DFT results

ZrTaSiGe in Pmm2, +0.5% biaxial strain in the (010) plane / DFT (PBE) / average DOS within approximately ±0.2 eV of the Fermi level 0.420 states/eV per atom
YInAlN3 in C2/m / DFT (PBEsol) / minimum optical phonon frequency ω_min at the Γ point (imaginary modes negative) 107.0 cm-1 / mean high-frequency relative permittivity 8.306 / directionally averaged long-wavelength refractive index 2.882